We ran r²SCAN+rVV10 on the etch step (*Si)Ge(OH)3 + HF(g) + H2O(g) → *SiH + GeF(OH)3(g) + H2O(g) (HF breaking the last Ge-Si back bond, with H2O as the proton's relay) on Si(111) capped by a monolayer of H, one on each topmost Si (cell area 1.15 nm²) and found that its length of the new Si-H bond in the product is 1.50 Å.
When the etch step H(g) → H (on its neighbour Si), with the surface's Ge-Si parted (the first reaction of H• near the Ge-Si back bond of (*Si)2GeH2; once the site has reacted with 1 H2) on Si0.5Ge0.5(100)-(2×1), with one H on each dimer atom (at a site where one Si atom starts bonded to Si at 2.36, Ge at 2.38, Ge at 2.39, Ge at 2.40 Å, 1.22 nm² cell) is calculated with r²SCAN+rVV10 (remark: one random arrangement of the alloy), the length of the new Si-H bond in the product is 1.51 Å.